Simulation summary

According to PBEsol+DMFT, HfTaCoSi2 (I-4m2) has a computed band gap Eg of 0.00 eV.